{"formula": "monoclinic C2Cl4S2", "sg": "P2_1/c, no. 14", "case": "pressurized to 1.5 GPa", "xc": "HSE06+D3(BJ)", "atomic volume [Å³/atom]": 19.7}
{"formula": "tetragonal Sr3Cr2O6", "sg": "I4/mmm, no. 139", "xc": "DFT-r2SCAN", "magnetic moment [Bohr magnetons per atom]": 0.55}